DFT results

## hydroxylated (-111) surface of monoclinic HfO2 with 2.3 terminal and 2.3 bridging OH groups per nm², surface Hf atom (bonded to 6 O, and to O of the adsorbate; 1.9 Å below the adsorbate-free surface's top heavy atom; one of 2 alike) beside intact adsorbed CoCp(CO)2, surface coverage 0.76 nm⁻²
r2SCAN ΔSCF on r2SCAN+rVV10 geometries results
remark: its lab check passed, but had no case like this; a bond of the surface opens; less sure, as electrons probably drifted into a level that the hole pulls down; less sure for a transition metal in a compound
core-level Hf 4f7/2 binding-energy shift (relative to the substrate's own line): 0.14 eV
final-state (screening) part of the Hf 4f7/2 shift (relative to the substrate's own line): 0.01 eV